Computed values

| Compound | Symmetry | Method | Hydrostatic bulk modulus [GPa] |
|---|---|---|---|
| Mg4Se3Te | P-6m2 | r2SCAN+rVV10, under hydrostatic pressure | 63 |
| Ba4Cl3I2N | C2 | r2SCAN, under hydrostatic pressure | 18 |
| Ba2EuMoO6 | Fm-3m | r2SCAN, under hydrostatic pressure | 128 |
| Al2BiO6Sb | P-1 | r2SCAN+rVV10, under hydrostatic pressure | 25 |
| C2CaLiN | Cm | r2SCAN+rVV10, under hydrostatic pressure | 76 |
| CdHgS2 | P3m1 | r2SCAN+rVV10, under hydrostatic pressure | 62 |
| Ba2BiO6Y | R-3 | r2SCAN, under hydrostatic pressure | 127 |
| CsNa2O4V | I-42m | r2SCAN, under hydrostatic pressure | 45 |
| rhombohedral lead scandium niobate | R3 | r2SCAN+rVV10, under hydrostatic pressure | 117 |
| As2Be2Mg | P-3m1 | r2SCAN+rVV10, under hydrostatic pressure | 83 |
| C2F5Si | P-1 | r2SCAN+rVV10, under hydrostatic pressure | 15 |
| demicheleite-(I) (bismuth sulfoiodide) | Pnma | r2SCAN+rVV10, under hydrostatic pressure | 21 |